Calculated properties

[ωB97X-D3(BJ)] homogeneous gas-phase protolytic reaction between RhF6 and CH3OH producing Rh(CH3O)F5 and HF: H-F distance (new bond in the second product) = 0.93 Å, H-F Mayer bond order (new bond in the second product) = 0.97
[DD-r2SCAN] corundum (Al2O3), La_{Al}-Hf_{Al} pair, lowest formation energy configuration for each q (remark: its two charges lie on unlike sites or axes; not checked against measurements): transition level above valence band (0/-1) = 8.61 eV, pressure coefficient of the transition level's height above the valence band (0/-1) = 20 meV/GPa, pressure coefficient of the transition level's depth below the conduction band (0/-1) = 30 meV/GPa
[r2SCAN+rVV10] N,F-codoped monoclinic Hf0.5Zr0.5O2 (P21/c) with N on 3.12% and F on 3.12% of anion sites, relaxed lattice parameters and positions (zero stress), one Hf16Zr16O60N2F2 SQS, no configurational averaging (remark: not checked against measurements): shortest edge of the pseudocubic cell = 5.129 Å, middle edge of the pseudocubic cell = 5.199 Å, longest edge of the pseudocubic cell = 5.297 Å
[rev-vdW-DF2] amorphous SiO2 with 4.1 OH per nm², band of the symmetric C-H stretch of CH3 bonded to C (the lower in wavenumber of 2 such; one mode per cell) at the reacting site before the step (O)2Hf(NEtMe)2* + H2O → (O)2Hf(NEtMe)(OH)* + HNEtMe (earlier: Hf(NEtMe)4 binds at O-H and loses NEtMe as HNEtMe, then the grafted group loses NEtMe as HNEtMe to another O-H), 1.5 nm² cell (remark: such values missed their lab check in r2SCAN+rVV10; one small patch, and a learned potential made the glass): harmonic wavenumber = 2915 cm-1
[r2SCAN+rVV10] clean Co(0001) surface, surface Co atom (bonded to 9 Co, and to Cl of the adsorbate; 0.1 Å above the adsorbate-free surface's top heavy atom; one of 3 alike) beside adsorbed atomic Cl, θ = 1.19 nm⁻²: shortest bond length Co-Co = 2.43 Å, longest bond length Co-Co = 2.55 Å, bond length Co-Cl (to the adsorbate) = 2.33 Å
[rev-vdW-DF2] bare Cu(100) surface, ordered monolayer of the thiol C6H5F9S (R-SH → RS* + ½ H2, R = 1H,1H,2H,2H-perfluorohexyl), Γ = 3.16 molecules nm⁻², 1/cell (remark: not checked against measurements): work function of the uncoated surface = 4.81 eV
[rev-vdW-DF2//r2SCAN+rVV10] AsH3/hydroxylated m-HfO2(001), bridging OH density 7.6 nm⁻², molecular adsorption, coverage 0.95 nm⁻² (remark: not checked against measurements): adsorption energy (negative if bound) = -0.36 eV
[ωB97X-D3(BJ)] gaseous As(NH2)(OtBu)2, name: aminobis(tert-butoxy)arsine: As-N distance = 1.822 Å, shortest As-O distance (center to ligand) = 1.780 Å, longest As-O distance (center to ligand) = 1.786 Å, N-As-O angle = 96 degrees, O-As-O angle = 95 degrees
[r2SCAN+rVV10] bare (010) face of beta-Ga2O3, surface Ga atom (bonded to 3 O, and to N of the adsorbate; level with the adsorbate-free surface's top heavy atom) beside reacted SiH3(NiPr2) (split into C6H16NSi (on Ga and O) and H (on Ga)), θ = 0.73 nm⁻² (remark: the surface is metastable, as it has a lower form; other products may be lower): shortest bond length Ga-O = 1.82 Å, longest bond length Ga-O = 1.92 Å, bond length Ga-N (to the adsorbate) = 2.00 Å
[r²SCAN] HfSiO4 [I41/amd], La_{Hf}-B_{Si} pair, charge -1, Cs symmetry, atom: the defect's B, with 4 O as neighbours: on-site force constant (stiffest axis, with all other atoms held) = 30.6 eV/Å², on-site force constant (middle axis, with all other atoms held) = 25.5 eV/Å², on-site force constant (softest axis, with all other atoms held) = 18.2 eV/Å²
[r2SCAN+rVV10] vitreous MgAl2O4, one Ar atom, at one cell's bottleneck, in a ring of 3 Al, 3 Mg and 6 O atoms, centred 1.5 Å from the nearest atom of the undisturbed glass, closest contact Ar to Mg 2.57 Å (remark: a learned potential made the glass; bonds of the glass change): length of the hop over the barrier = 1.3 Å, largest net move of an atom of the glass in the hop over the barrier = 1.6 Å, barrier of that single hop from its shallower side (at coarser settings) = 0.53 eV, barrier of that single hop from its deeper side (at coarser settings) = 0.79 eV
[r2SCAN+rVV10] bare Ir(111), C atom (bonded to 2 C and Co, and to Ir of the surface) of intact adsorbed dicobalt hexacarbonyl tert-butylacetylene, coverage 0.63 per nm² (remark: partly dissociated, with a bond stretched by over 18%; at best metastable, as a reacted form is lower): shortest bond length C-C = 1.48 Å, longest bond length C-C = 1.54 Å, bond length C-Co = 1.99 Å, bond length C-Ir (to the surface) = 2.11 Å, height above the adsorbate-free surface's top heavy atom = 2.2 Å
[HSE] diamond cubic Si [Fd-3m], Cr_{i}-Zn_{Si} pair, charge +1, spin 3/2, about C3v symmetry, nucleus: Si with 3 Si at 2.36 Å, 1 Zn at 2.55 Å and 1 Cr at 2.61 Å, 2.61 Å from the atom with the most spin, mean of 3 alike (remark: may be spin-contaminated; the isotropic part lacks core polarization): principal ²⁹Si hyperfine value (smallest in size) = 20.6 MHz, principal ²⁹Si hyperfine value (middle in size) = 24.3 MHz, principal ²⁹Si hyperfine value (largest in size) = 41.8 MHz
[LAK on r2SCAN geometries] amorphous In-Zn oxide (In:Zn = 2:1), O atom (bonded to 2 In and 2 Zn; 2.05 Å from the defect) at interstitial H (charge -1; as a hydroxyl; nearest metals Zn at 2.3 Å, Zn at 2.4 Å, Zn at 2.7 Å, In at 2.7 Å and In at 3.0 Å) (remark: such values missed their lab check; a learned potential made the glass; it may ionize in a larger cell; metals trap two of the electrons, and in HSE06 such forms are almost never as stable as charge +1; the sign means little, as η is near 1): quadrupole coupling C_Q of ¹⁷O = -1.86 MHz
[optB88-vdW//rev-vdW-DF2] RuCl2(CO)3 adsorbed on the Al-terminated (100) face of RuAl after preadsorption of 3.7 C2H5 species per nm², 1.07 nm² of surface per periodic cell (remark: the same calculation in rev-vdW-DF2 missed its lab check on clean surfaces; the layer rearranges into a higher form than its reference, and a lower one may exist; an adsorbed state may be short-lived; it may split as it lands; it binds differently on the clean surface): change in adsorption energy from the clean surface (positive if weaker) = 0.89 eV
[PBEsol on r2SCAN geometries] Ta2AlC [P63/mmc], vacancy-assisted Ti migration, Ti substituting for Al together with an Al vacancy as the initial state, whose lowest-energy solute-vacancy complex places Ti on an Ta site (remark: the same calculation in r2SCAN missed its lab check): activation energy of diffusion at a fixed vacancy concentration = 1.17 eV
[r2SCAN-D4//ωB97X-D3(BJ)] gas-phase reaction Hf(MeCp)2(CH3)2 + Si(O)(OSiH3)2 → Hf(OSi(OSiH3)2(cyclo[C(CH3)CHCHCHCH]))(MeCp)(CH3)2, second reactant: a molecular model of a silanone, which is an Si=O; surface modeled: silica (remark: not checked against measurements; a lower saddle may exist): activation enthalpy at 298 K (from separated reactants, singlet path) = 14.3 kJ/mol
[r²SCAN] wurtzite ZnO, C_{i} defect, defect charge +1, spin magnetic moment 1 μB: distance from C to O (the nearest O) = 1.22 Å, distance from C to Zn (the 2 nearest Zn) = 2.04 Å
[harmonic transition-state theory on rev-vdW-DF2] dissociation of adsorbed CH3CH(CH3)OH into adsorbed CH3CH(CH3)O and H on CO-precovered Mo(110) (10.7 CO per nm²), 1.12 nm² of surface per periodic cell (remark: this method missed its lab check on clean surfaces' barriers; may be too fast, as any rise to the separated fragments isn't counted): log10 of the forward rate constant in s⁻¹ (200 °C) = 2.9, log10 of the forward rate constant in s⁻¹ (300 °C) = 4.2, log10 of the forward rate constant in s⁻¹ (400 °C) = 5.1, log10 of the reaction probability per collision from the gas (300 °C, if the layer doesn't block it) = -9.7
[r2SCAN on HSE06 geometries] C [Fd-3m], Zn_{C} defect, charge -1, spin 1/2, about C3v symmetry, nucleus: C with 3 C at 1.49 Å and 1 Zn at 1.85 Å, with the most spin: net spin on the atom (in its Voronoi cell) = 0.405 electrons
[r2SCAN-D4//ωB97X-D3(BJ)] gaseous Pt(HCOO)F5 (remark: the singlet is spin-contaminated, so the true gap may be twice this; strong spin-orbit coupling is left out): energy of the singlet relative to the triplet = 13.5 kJ/mol
[r²SCAN] amorphous ternary oxide containing indium and gallium in a mole ratio of 3 to 1, In atom (bonded to 5 O; to 6 O without the defect; 3.42 Å from the defect) at an O vacancy (charge +2; the missing O was bonded to 2 In and 1 Ga; nearest metals In at 2.3 Å, Ga at 2.3 Å, In at 2.4 Å, Ga at 3.2 Å and In at 3.4 Å) (remark: not checked against measurements; a learned potential made the glass; includes a lasting rearrangement of the glass; without the cell's charged background, about 0.2 eV higher per unit of positive charge; with the core hole its sign may differ): initial-state In 1s binding-energy shift (relative to its element's mean in the defect-free film) = 0.55 eV, initial-state In 1s binding-energy shift (relative to the same atom without the defect) = 0.30 eV
[rev-vdW-DF2] pyridine adsorbate on pristine TiC(100), molecular adsorption, coverage 0.82 nm⁻² (remark: the same calculation in r2SCAN+rVV10 missed its lab check): adsorption energy (negative if bound) = -0.96 eV
[HSE] Se on Si's site near the interface of pseudomorphic Si0.75Ge0.25 on Si(001), 2.1 Å into the Si0.75Ge0.25 from interface 1, at a site bonded to 4 Si (remark: one site in one model; this method missed its lab check): vertical level above valence band of Si0.75Ge0.25 (charge +2 to +1) = 0.33 eV, relaxation energy after the vertical transition (charge +2 to +1) = 0.03 eV, vertical level above valence band of Si0.75Ge0.25 (charge +1 to +2) = 0.27 eV, relaxation energy after the vertical transition (charge +1 to +2) = 0.03 eV, mass-weighted displacement ΔQ between the charge states (+2/+1) = 0.6 amu^½ Å